First-principles data

Task: estimate the PBEsol result for BaPbHf2O6 in P4/mmm (at 2.5 GPa).
Answer: unit-cell edge length a 4.120 Å, unit-cell parameter c 8.235 Å, crystallographic density D_x 9.475 g/cm3, mean nearest-neighbour distance 2.226 Å, distance from lead to the closest atom in its first coordination shell 2.909 Å and maximum distance from Pb to its first-shell neighbors 2.913 Å

Q: What does r2SCAN give for YSc2N3 in C2/m?
A: The unit-cell edge length a is 17.07 Å, the b lattice parameter is 3.285 Å, the unit-cell parameter c is 5.692 Å, the crystallographic density D_x is 4.875 g/cm3, the mean nearest-neighbour distance is 2.291 Å and the conventional-cell β is 109.5 °.